Computed values

We ran transition-state theory on r2SCAN+rVV10 on the reaction Ru(tmm)(CO)3 → Ru(tmm)(CO)2* + CO (Ru(tmm)(CO)3 = tricarbonyl(trimethylenemethane)ruthenium) at a full inhibitor layer of acetic acid (bound by AcOH + OH* → C2H3O2* + H2O; 3.4 per nm²), less one molecule per cell, on amorphous SiO₂ with 4.1 OH per 100 Å² of surface (1.45 nm² cell, gas at 10 Pa) (remark: not checked against measurements; one patch of a glass that a learned potential made; the slab has a lower form; with estimated vibrations) and found that its log10 of the prefactor of the reaction from the adsorbed state in s⁻¹ (250 °C) is 11.9 and its log10 of the rate constant of the reaction from the adsorbed state in s⁻¹ (250 °C) is -5.8. When the reaction Zr(NMe2)4 → Zr(NMe2)3* + NMe2* (Zr(NMe2)4 = tetrakis(dimethylamido)zirconium) at a full inhibitor layer of (dimethylamino)trimethylsilane (bound by SiMe3(NMe2) → SiC5H14N* + ½ H2; 2.0 per nm²) on bare W(110) slab (1.48 nm² cell, gas at 10 Pa) is calculated with transition-state theory on r2SCAN+rVV10 (remark: not checked against measurements; other bonds change too; the inhibitors move aside, over an unknown barrier; with estimated vibrations), the log10 of the prefactor of the reaction from the adsorbed state in s⁻¹ (250 °C) is 8.4 and the log10 of the rate constant of the reaction from the adsorbed state in s⁻¹ (250 °C) is -2.7. When the reaction [C2H3O2]* + Hf(NO3)4 → NO3* + [C2H3O2]Hf(NO3)3 at a full inhibitor layer of acetic acid (bound by AcOH + NH2* → C2H3O2* + NH3; 4.3 per nm²), less one molecule per cell, on NH₂/NH-terminated amorphous Si₃N₄ (4.3 NH₂/nm², 4.3 NH/nm²) (1.16 nm² cell, gas at 10 Pa) is calculated with transition-state theory on r2SCAN+rVV10 (remark: not checked against measurements; from a constrained structure, not a true saddle; its edge-sharing tetrahedra may be unusually reactive; one patch of a glass that a learned potential made; the slab has a lower form; with estimated vibrations), the log10 of the prefactor of the reaction from the adsorbed state in s⁻¹ (250 °C) is 13.1 and the log10 of the rate constant of the reaction from the adsorbed state in s⁻¹ (250 °C) is -8.5. When the reaction Ru(PhEt)(Et-chd) → Ru(PhEt)* + Et-chd* (Ru(PhEt)(Et-chd) = (1-ethyl-1,4-cyclohexadiene)(ethylbenzene)ruthenium) at a full inhibitor layer of butanethiol (bound by BuSH → C4H9S* + ½ H2; 5.7 per nm²) on bare Ru(0001) slab (1.57 nm² cell, gas at 10 Pa) is calculated with transition-state theory on r2SCAN+rVV10 (remark: not checked against measurements; a surface atom is drawn up, over an unknown barrier; from a constrained structure, not a true saddle; its electronic state is in doubt; with estimated vibrations), the log10 of the prefactor of the reaction from the adsorbed state in s⁻¹ (250 °C) is 15.0 and the log10 of the rate constant of the reaction from the adsorbed state in s⁻¹ (250 °C) is -60.4. We ran transition-state theory on r2SCAN+rVV10 on the reaction MoOCl4 → MoOCl3* + Cl* at a full inhibitor layer of acetic acid (bound by AcOH → C2H3O* + O* + ½ H2; 3.9 per nm²), less one molecule per cell, on bare Mo(110) slab (1.54 nm² cell, gas at 10 Pa) (remark: not checked against measurements; from a constrained structure, not a true saddle; with estimated vibrations) and found that its log10 of the prefactor of the reaction from the adsorbed state in s⁻¹ (400 °C) is 13.2 and its log10 of the rate constant of the reaction from the adsorbed state in s⁻¹ (400 °C) is 12.3. When the reaction [C4H9S]* + HfCl4 → Cl* + [C4H9S]HfCl3 at a full inhibitor layer of butanethiol (bound by BuSH + OH* → C4H9S* + H2O; 5.7 per nm²), less one molecule per cell, on w-CoO(0001) with a bridging OH density of 5.7 × 10¹⁴ cm⁻² (Co native oxide model) (1.40 nm² cell, gas at 10 Pa) is calculated with transition-state theory on r2SCAN+rVV10 (remark: not checked against measurements; from a constrained structure, not a true saddle; the constraint may raise the top; the products lie above the transition state; with estimated vibrations), the log10 of the prefactor of the reaction from the adsorbed state in s⁻¹ (250 °C) is 13.1 and the log10 of the rate constant of the reaction from the adsorbed state in s⁻¹ (250 °C) is -0.1. When the reaction Ru(EtCp)(NC4H4) → Ru(NC4H4)* + EtCp* (Ru(EtCp)(NC4H4) = (ethylcyclopentadienyl)(pyrrolyl)ruthenium) on bare Cu(111) slab (0.88 nm² cell, gas at 10 Pa) is calculated with transition-state theory on r2SCAN+rVV10 (remark: this method missed its lab check on sticking probabilities; a lower, reacted state exists; crowded by its periodic images; the saddle may be that of another motion; with estimated vibrations), the log10 of the prefactor of the reaction from the adsorbed state in s⁻¹ (250 °C) is 13.5 and the log10 of the rate constant of the reaction from the adsorbed state in s⁻¹ (250 °C) is -9.6. We ran transition-state theory on r2SCAN+rVV10 on the reaction O-H* + Mo(NtBu)2(NMe2)2 → O-Mo(NtBu)2(NMe2)* + HNMe2 (Mo(NtBu)2(NMe2)2 = bis(tert-butylimido)bis(dimethylamido)molybdenum) at a full inhibitor layer of butylphosphonic acid (bound by BuPO3H2 + OH* → PC4H10O3* + H2O; 5.4 per nm²), less one molecule per cell, on amorphous Al₂O₃ with 7.2 OH per 100 Å² of surface (1.11 nm² cell, gas at 10 Pa) (remark: not checked against measurements; crowded by its periodic images; from a constrained structure, not a true saddle; one patch of a glass that a learned potential made; the reference layer relaxed to a lower form; the slab has a lower form; with estimated vibrations) and found that its log10 of the prefactor of the reaction from the adsorbed state in s⁻¹ (250 °C) is 10.2 and its log10 of the rate constant of the reaction from the adsorbed state in s⁻¹ (250 °C) is -70.4. We ran transition-state theory on r2SCAN+rVV10 on the reaction [C4H7O]* + Ru(EtCp)2 → EtCp* + [C4H7O]Ru(EtCp)* (Ru(EtCp)2 = bis(ethylcyclopentadienyl)ruthenium) at a full inhibitor layer of butanal (bound by butanal → C4H7O* + ½ H2; 5.6 per nm²) on clean TiN(100) surface (1.78 nm² cell, gas at 10 Pa) (remark: not checked against measurements; a structure isn't fully relaxed; from a constrained structure, not a true saddle; with estimated vibrations) and found that its log10 of the prefactor of the reaction from the adsorbed state in s⁻¹ (250 °C) is 13.5 and its log10 of the rate constant of the reaction from the adsorbed state in s⁻¹ (250 °C) is -59.3. When the reaction Si-H* + SiH3Me → Si-SiH2Me* + H2 (SiH3Me = methylsilane) on Si(100)-(2×1), with one H on each dimer atom (1.18 nm² cell, gas at 10 Pa) is calculated with transition-state theory on r2SCAN+rVV10 (remark: this method missed its lab check on sticking probabilities; with estimated vibrations), the log10 of the prefactor of the reaction from the adsorbed state in s⁻¹ (250 °C) is 12.4 and the log10 of the rate constant of the reaction from the adsorbed state in s⁻¹ (250 °C) is -10.2. We ran transition-state theory on r2SCAN+rVV10 on the reaction O-H* + Hf(NEtMe)4 → O-Hf(NEtMe)3* + HNEtMe (Hf(NEtMe)4 = tetrakis(ethylmethylamido)hafnium) at a full inhibitor layer of bis(dimethylamino)dimethylsilane (bound by SiMe2(NMe2)2 + H* → SiC4H12N* + C2H7N; 1.7 per nm²), less one molecule per cell, on amorphous HfO2 with 6.7 OH per nm² (1.19 nm² cell, gas at 10 Pa) (remark: not checked against measurements; crowded by its periodic images; one patch of a glass that a learned potential made; other bonds change too; with estimated vibrations) and found that its log10 of the prefactor of the reaction from the adsorbed state in s⁻¹ (250 °C) is 9.4 and its log10 of the rate constant of the reaction from the adsorbed state in s⁻¹ (250 °C) is 9.8. When the reaction BuSH → C4H9S* + H* (by C-H scission; BuSH = butanethiol) on bare Rh(111) slab (0.99 nm² cell, gas at 10 Pa) is calculated with transition-state theory on r2SCAN+rVV10 (remark: this method missed its lab check on sticking probabilities; a lower path may exist; r2SCAN+rVV10's magnetism here may be an artefact; with estimated vibrations), the log10 of the prefactor of the reaction from the adsorbed state in s⁻¹ (250 °C) is 12.6 and the log10 of the rate constant of the reaction from the adsorbed state in s⁻¹ (250 °C) is 7.1.